DFT results

With rVV10, we obtain for Eu₂GaAl (space group R3m) (remark: without LO-TO splitting) a highest optical phonon frequency at Γ of 284 cm^-1.